HSE06 gives the (C_Al + Zr_Al) complex in α-aluminium oxide (charge +1, spin 1/2, about C3 symmetry, nucleus: Al with 6 O at 1.84 to 1.96 Å, 2.96 Å from the atom with the most spin, mean of 3 alike) (remark: this charge is never the stable one; the isotropic part lacks core polarization) an aluminum-27 A-tensor principal value closest to zero of 4.32 MHz, an intermediate-magnitude principal value of the ²⁷Al hyperfine tensor of 4.73 MHz and an aluminum-27 A-tensor principal value with the largest magnitude of 7.34 MHz.